Calculated properties

Crystal  Space group  Case  Theory  Remark  ⁸⁹Y principal hyperfine coupling constant (smallest in magnitude) [MHz]  ⁸⁹Y HFC principal value (middle in magnitude) [MHz]  Largest-magnitude principal value of the ⁸⁹Y hyperfine tensor [MHz]
cubic Y2O3  Ia-3  Ge on Y's site next to Zr on Y's site, charge +1, spin 1/2, on the Y site with 6 O at a mean 2.28 Å and the Y site with 6 O at a mean 2.28 Å, about C1 symmetry, nucleus: Y with 6 O at 2.22 to 2.37 Å, 3.81 Å from the atom with the most spin  HSE06  this charge is never the stable one; the isotropic part lacks core polarization  -6.72  -6.76  -8.66